crystal; symmetry; theory; result
tetragonal FrGdSe4; P4/nbm, No. 125; r2SCAN+rVV10; "mean Bader atomic volume of francium 42.8 Å^3; mean Bader atomic volume of gadolinium 17.1 Å^3; mean Bader atomic volume of selenium 29.9 Å^3"
NbW3S8; Pmm2; r2SCAN+rVV10; "mean Bader atomic volume of niobium 11.8 Å^3; mean Bader atomic volume of tungsten 13.0 Å^3; mean Bader atomic volume of sulfur 21.2 Å^3"
monoclinic YScSi2O7; C2, No. 5; r²SCAN; "mean Bader atomic volume of yttrium 12.8 Å^3; mean Bader atomic volume of scandium 8.7 Å^3; mean Bader atomic volume of silicon 2.8 Å^3; mean Bader atomic volume of oxygen 15.2 Å^3"
monoclinic Sc8Fe2Au; C2/m, No. 12; r²SCAN; "mean Bader atomic volume of scandium 14.8 Å^3; mean Bader atomic volume of iron 35.3 Å^3; mean Bader atomic volume of gold 42.3 Å^3"